With r²SCANh, we obtain for In-site Nb in delafossite CuInO2 (space group No. 166) (site fraction 1/7) (remark: doubtful: the moment doesn't fit the electron count, so bands are partly filled on this k-mesh) a computed largest energy gap near the Fermi level of 1.004 eV, a computed HOMO-LUMO gap of 0.000 eV, a cell spin magnetic moment of 1.5 μB and a largest single-site spin moment (m_max) of 0.886 μB.
Calculations on Te-site Bi (next to 2 V and 1 Zr) in a sheet of Zr2VS4Te2 (site fraction 1/6) with HSE06 hybrid DFT (remark: doubtful: it includes the strain energy of another functional's geometry) yield a substitution energy of 0.61 eV.
Calculations on Zr-site Ta (8-fold site) in Zr5GaSn3 (space group No. 193) (site fraction 1/20) with r²SCAN+SOC yield a near-Fermi-level density of states (DOS, window half-width ≈ 0.4 eV) of 0.567 states/eV per atom.
Calculations on a (010) slab of TaWMo2 (~9 Å thick, indexed on the ordered crystal's axes, outermost Mo replaced by Ru) with HSE06 hybrid DFT yield a computed band gap Eg of 0.00 eV.